Calculated properties

formula & system & method & remark & ¹⁷O C_Q [MHz] \\
\hline
reduced-density amorphous InGaZnO4 (ρ = 5.53 g cm⁻³) & O atom (bonded to 1 In, 1 Ga and 1 Zn; 3.45 Å from the defect) at interstitial H (charge -1; as a hydroxyl; nearest metals In at 2.5 Å, Ga at 2.5 Å, Ga at 2.6 Å, Zn at 2.6 Å and In at 3.1 Å) & LAK on r2SCAN geometries & such values missed their lab check; a learned potential made the glass; metals trap two of the electrons, and in HSE06 such forms are almost never as stable as charge +1; includes a lasting rearrangement of the glass & 3.93 \\